Within r²SCAN, CuP₃O₉ (space group P2₁2₁2₁) is found to have a local magnetic moment on Cu of 1.12 μB. KEuCu₂F₈ (space group I422) was studied in r²SCAN, where its local magnetic moment on Eu equals 5.96 μB, its local magnetic moment on Cu equals 0.75 μB and its local magnetic moment on F equals 0.05 μB. Within r2SCAN+U+rVV10, CoMn2O6 (space group C2/m) is found to have a local magnetic moment on Co of 1.15 μB and a local magnetic moment on Mn of 2.68 μB. Within r²SCAN, NiRh₅Al₄ (space group P4/mmm) is found to have a local magnetic moment on Ni of 1.11 μB. Am₂Pd₂Zn (space group Immm) was studied in r²SCAN, where its local magnetic moment on Am equals 6.50 μB. Within r2SCAN+rVV10, BaScP (space group P4/nmm) is found to have a local magnetic moment on Ba of -0.04 μB and a local magnetic moment on Sc of 0.25 μB. Within r²SCAN, K₅Hg₃F₁₂ (space group P-62m) is found to have a local magnetic moment on Hg of 0.11 μB. Ag₃FeO₄ (space group I-42m) was studied in r2SCAN+U, where its local magnetic moment on Fe equals 3.44 μB and its local magnetic moment on O equals -0.09 μB. CsBe₂VCl₈ (space group R-3) was studied in r2SCAN+U+rVV10, where its local magnetic moment on V equals 1.77 μB. Within r2SCAN+U, Mg₂FeF₆ (space group P4₂/mnm) is found to have a local magnetic moment on Fe of 3.48 μB. MnAlTeO₆ (space group C2/c) was studied in r2SCAN+U, where its local magnetic moment on Mn equals 3.46 μB. Within r²SCAN, VRhPt₂ (space group P4/mmm) is found to have a local magnetic moment on V of 1.38 μB, a local magnetic moment on Rh of -0.47 μB and a local magnetic moment on Pt of -0.17 μB. Within r2SCAN+U, CaCr₂O₂(PO₄)₂ (space group Fddd) is found to have a local magnetic moment on Cr of 1.87 μB. CsYMnBr6 (space group P312) was studied in r2SCAN+U+rVV10, where its local magnetic moment on Mn equals 4.57 μB. Within r2SCAN+U, AgCu₃Ni₄O₁₂ (space group Im-3) is found to have a local magnetic moment on Ag of -0.30 μB, a local magnetic moment on Cu of 0.10 μB, a local magnetic moment on Ni of 1.10 μB and a local magnetic moment on O of -0.20 μB. CsK₂VCl₆ (space group R3) was studied in r2SCAN+U+rVV10, where its local magnetic moment on V equals 1.77 μB. RbScTiBr₆ (space group C2/c) was studied in r2SCAN+U+rVV10, where its local magnetic moment on Ti equals 1.62 μB. Within r2SCAN+U, K₃Sr₂NpO₆ (space group C2/m) is found to have a local magnetic moment on Np of 1.88 μB. WMnFe₄ (space group F-43m) was studied in r²SCAN, where its local magnetic moment on W equals -0.84 μB, its local magnetic moment on Mn equals 3.58 μB and its local magnetic moment on Fe equals 2.51 μB. Rb₃CdF₆ (space group P2₁/c) was studied in r²SCAN, where its local magnetic moment on Cd equals 0.20 μB. BaCoPuS3 (space group Cmcm) was studied in r²SCAN, where its local magnetic moment on Co equals -1.87 μB and its local magnetic moment on Pu equals 4.71 μB. NiPd₁₂Pt₃ (space group P4/mmm) was studied in r²SCAN, where its local magnetic moment on Ni equals 1.16 μB. Mn₂ZrSe₄ (space group P4₁22) was studied in r²SCAN, where its local magnetic moment on Zr equals -0.03 μB. Within r²SCAN, FePd5Ga2 (space group Pbam) is found to have a local magnetic moment on Fe of 3.36 μB.